Computed values

## vacancy-ordered double perovskite Rb₂SnBr₆
vdW-DF3-opt2 results
E_f: -1.23 eV/atom

## Zr₈H₉ (space group R32, no. 155)
DFT-r2SCAN results
remark: the magnetic order is undecided
net magnetization: 0.07 μB per atom

## Cs2KGaP2 (space group Ibam)
DFT-r2SCAN results
density: 3.69 g/cm3
decomposition energy (negative if stable): 12 meV per atom
energy of cohesion: 2.53 eV/atom

## Lu₃TaO₄N₂ (space group P1, no. 1)
DFT-HSE06 results
net magnetization: 0.00 μB per atom

## Li₆SiS₄I₂ (space group P1, no. 1)
diffusion Monte Carlo on cohesion (with LDA's fixed nodes, against r2SCAN) results
cohesive energy correction ΔE_coh from diffusion quantum Monte Carlo: 0.08 eV/atom

## WMoRe₂B₂ (space group Fmm2, no. 42)
DFT-r2SCAN results
cell volume per atom: 11.8 A^3/atom

## IrO2 (space group P42/mnm)
DFT-r2SCAN results
density: 11.70 g/cm3
energy of cohesion: 5.22 eV/atom
DOS(EF): 0.469 per eV per atom
observed: density 11.66 g/cm³ (tetragonal), cohesive energy 4.6736 eV per atom (tetragonal, 0 K)

## Na₄Ag₆Hg₂S₇ (space group Fmm2, no. 42)
DFT-HSE06 results
calculated electronic band gap: 1.66 eV

## CrTcO₄ (space group I4₁md, no. 109)
r2SCAN+U results
remark: the magnetic order is undecided
net magnetization: 0.17 μB per atom

## LiAuF₄ (space group Fddd, no. 70)
r2SCAN+U results
E_f: -1.87 eV/atom

## Cs3K2Co2F12 (space group Pm)
r2SCAN+U results
remark: the magnetic order is undecided
largest site-resolved magnetic moment: 0.86 μB
volume magnetization μ0M: 0.03 T
ferromagnetic stabilization energy relative to the lowest competing magnetic order: 0.0 meV per magnetic atom

## MnScO₃ (space group P2₁/c, no. 14)
r2SCAN+U+rVV10 results
cell volume per atom: 10.4 A^3/atom

## EuMnSi (space group P4/nmm, no. 129)
DFT-r2SCAN results
density: 6.02 g/cm3
energy of cohesion: 3.89 eV/atom
DOS(EF): 0.503 per eV per atom

## rock-salt MgSe (space group Fm3̄m, no. 225)
r2SCANh results
calculated Eg^dir: 3.99 eV
density: 4.20 g/cm3
decomposition energy (negative if stable): 11 meV per atom
observed: density 4.21 g/cm³ (rock salt); MgSe (zinc blende, F-43m): band gap 4.05 eV (300 K)

## LiBF₄ (space group I4₁/amd, no. 141)
PBE0 results
calculated electronic band gap: 12.06 eV

## FeAs₄ (space group C2/m, no. 12)
DFT-r2SCAN results
E_f: -0.07 eV/atom